At the r²SCAN+rVV10 level, beta-zirconium nitride chloride shows an effective mass of electrons of 0.81 m₀.
According to DFT (r2SCAN), Cs2Be2O3 (P21/c) has an effective mass of electrons of 0.47 m₀.
According to r²SCAN+rVV10, Pa6NCl15 (Im-3m) has an effective mass of electrons of 4.90 m₀.
According to r²SCAN+rVV10, CsK2PtO2 (Pnnm) has an effective mass of electrons of 9.10 m₀.
At the DFT (r2SCAN) level, BaVO6As (P21/c) shows an effective mass of electrons of 15.00 m₀.
At the r²SCAN+U level, CuMnAu2O6 (C2/c) shows an effective mass of electrons of 1.70 m₀.
According to r²SCAN+U, Sr2CoO2Cl2 (I4/mmm) has an effective mass of electrons of 7.50 m₀.
According to DFT (r2SCAN), Li3Mn2US6 (C2/m) has an effective mass of electrons of 14.00 m₀.
At the r²SCAN+rVV10 level, C7H7ClO4 (P-1) shows an effective mass of electrons of 10.00 m₀.
At the r²SCAN+rVV10 level, Be2ICl3 (Cm) shows an effective mass of electrons of 0.69 m₀.
According to DFT (r2SCAN), lanthanum niobate (LaNbO4) (P2/c) has an effective mass of electrons of 2.10 m₀.
According to r²SCAN+U, FeSbF4 (C2/m) has an effective mass of electrons of 0.27 m₀.
At the r²SCAN+U+rVV10 level, Ti2InCl8 (C2/m) shows an effective mass of electrons of 20.00 m₀.
According to DFT (r2SCAN), Cu2NdPrO2S2 (P4mm) has an effective mass of electrons of 0.41 m₀.
At the r²SCAN+rVV10 level, C6H5CuN4O2S (P21/c) shows an effective mass of electrons of 5.00 m₀.
According to DFT (r2SCAN), Zr2FeS4 (Cm) has an effective mass of electrons of 1.50 m₀.